DFT results

OH-covered Cu2O(100) (5.6 bridging OH per nm²), a model for native Cu oxide, reaction AlMe2(OiPr) → AlMe(OiPr)* + Me* (AlMe2(OiPr) = isopropoxodimethylaluminium), 1.43 nm² of surface per supercell by HSE06-D3(BJ)//r2SCAN+rVV10 (remark: not checked against measurements) -> E(adsorbed products) − E(separated reactants), with the surface annealed -1.46 eV